Compound; Symmetry; Case; Functional; Remark; Result
Mg₂PCl; R3m, no. 160; -; PBE; doubtful: the gap is so narrow that the bands may be inverted; mean electron mass 0.18 electron masses
BaGa₂ZrO₆; P4/mmm, no. 123; -; PBE; -; mean electron mass 0.63 electron masses
Hf₂SnGeO₈; Immm, no. 71; -2.4% uniaxial strain along [100]; PBEsol; -; static permittivity 18.5
W2NbSi6; Fmmm; -; SevenNet-0 (machine-learned potential); -; energy of formation -0.42 eV per atom